{"compound": "molybdic anhydride (MoO3)", "space_group": "Pna2_1", "method": "r2SCAN", "phonon cutoff frequency [cm^-1]": 1029, "average phonon frequency [cm^-1]": 407, "equivalent Debye temperature for the first phonon frequency moment [K]": 781, "widest phononic band gap [cm^-1]": 26, "ZPE [meV/atom]": 75.7, "specific heat at constant volume at 298 K [J/g·K]": 0.501, "expt.": "MoO3 (Pnma): Debye temperature = 340 K (calorimetric, specific heat)"}
{"compound": "Tl2Hg2PdCl8", "space_group": "C2/m", "method": "r2SCAN+rVV10", "Tl a-axis RMS displacement at 298 K [Å]": 0.165, "square root of the b-axis mean-square displacement of Tl at 298 K [Å]": 0.182, "root-mean-square displacement of thallium along the c axis at 298 K [Å]": 0.172, "Hg a-axis RMS displacement at 298 K [Å]": 0.135, "square root of the b-axis mean-square displacement of Hg at 298 K [Å]": 0.215, "root-mean-square displacement of mercury along the c axis at 298 K [Å]": 0.166}